crystal, symmetry, system, method, result
zirconium indium cadmium carbide Zr4InCdC2, P-6m2, -, PET-MAD-S 1.6 (machine-learned potential), softest optical mode frequency at q = 0 (negative if unstable) 44.32 cm^-1
Sc2AsSb, P63/mmc, -, MACE-MPA-0 (machine-learned potential), softest optical mode frequency at q = 0 (negative if unstable) 75.10 cm^-1
La3NiN3, P4/mmm, -, PBEsol, softest optical mode frequency at q = 0 (negative if unstable) 77.48 cm^-1
VTaMoIr, F-43m, -, PET-OMat-S (machine-learned potential), softest optical mode frequency at q = 0 (negative if unstable) 139.8 cm^-1
rhenium silicide Re3Si, Fm-3m, -, r2SCAN, softest optical mode frequency at q = 0 (negative if unstable) 134.8 cm^-1
Ag2CdGeSSe3, Cm, -, PET-OMAD-S+D3(BJ) (machine-learned potential), softest optical mode frequency at q = 0 (negative if unstable) 23.37 cm^-1
C7H6N4S, P-1, P = 0.5 GPa, PET-OMat-S+D3(BJ) (machine-learned potential), softest optical mode frequency at q = 0 (negative if unstable) 48.14 cm^-1
C6H3F5O3Se, P-1, P = 0.5 GPa, r2SCAN+D3(BJ), softest optical mode frequency at q = 0 (negative if unstable) 17.99 cm^-1
rubidium barium rhodium fluoride RbBaRhF6, F-43m, -, PET-MAD-S 1.6 (machine-learned potential), softest optical mode frequency at q = 0 (negative if unstable) 59.23 cm^-1
scandium silver molybdenum oxide ScAgMo2O8, P-3m1, -, PBEsol, softest optical mode frequency at q = 0 (negative if unstable) -51.93 cm^-1; average ε_∞ 4.114; polarization-averaged long-wavelength refractive index 2.028; birefringence Δn (n_e − n_o) -0.177
platinum vanadium germanide PtV2Ge4, R-3m, -, MACE-MPA-0 (machine-learned potential), softest optical mode frequency at q = 0 (negative if unstable) 91.17 cm^-1
NiHgC6N6, Fm-3m, -, r2SCAN, softest optical mode frequency at q = 0 (negative if unstable) 25.19 cm^-1
BaRh3Zn2, P6/mmm, -, PET-OMat-S (machine-learned potential), softest optical mode frequency at q = 0 (negative if unstable) 39.03 cm^-1
SrLa2S2F4, I4/mmm, -, r2SCAN, softest optical mode frequency at q = 0 (negative if unstable) 74.29 cm^-1
BeCd3S2Te2, R3m, -, PBEsol, softest optical mode frequency at q = 0 (negative if unstable) 23.28 cm^-1
ordered Na0.5Li0.5VS2, P-3m1, -, r2SCAN+D3(BJ), softest optical mode frequency at q = 0 (negative if unstable) 72.94 cm^-1